Computed values

α-cristobalite SiO2(101) with 4.9 single silanols per nm², band of the Si-O stretch of OH bonded to Si (mixed with the motion of the slab's own bonds; bend of OH bonded to Si; the 2nd highest in wavenumber of 3 such; 2 modes per cell) at the reacting site after the step O-H* + Si(nPr)(OMe)3 → O-Si(OMe)3* + C3H8, 1.6 nm² cell / PBEsol (remark: not checked against measurements; the product may have lower forms; rough, from few k-points) / IR intensity per cell summed over both in-plane directions: 210 km/mol